{"compound": "orthorhombic AgAlO2", "system": "-1.2% biaxial strain in the (001) plane", "method": "DFT (PBEsol)", "remark": "doubtful", "static permittivity": 10}
{"compound": "Ba2Ca2As2O", "space_group": "I4/mmm", "method": "DFT (PBEsol)", "mean electron mass [electron masses]": 0.14}
{"compound": "ordered Si0.5Ge0.5", "space_group": "Amm2", "system": "+1.5% shear strain between [100] and [001]", "method": "DFT (r2SCAN)", "energy relative to the unstrained cell [meV/atom]": 1.130, "shear stress [GPa]": 1.130}
{"compound": "ScPt2In", "space_group": "I-4m2", "method": "MACE-MPA-0 (machine-learned potential)", "lowest optical phonon at the zone centre (negative if imaginary) [cm⁻¹]": 73.14}
{"compound": "SrCaSn2O6", "space_group": "Imm2", "method": "DFT (PBEsol)", "mean electron mass [electron masses]": 0.36}
{"compound": "PbNbO3", "space_group": "Pm-3m", "system": "on the lattice of BaNbO3", "method": "hybrid DFT (HSE06)", "computed band gap [eV]": 0.0}
{"compound": "CrMn2Ni", "space_group": "P4/mmm", "method": "optPBE-vdW", "remark": "doubtful", "net moment [μB per atom]": 1.1}
{"compound": "zircon-type HfSiO4", "method": "DFT (PBEsol)", "lowest optical phonon at the zone centre (negative if imaginary) [cm⁻¹]": 135.6}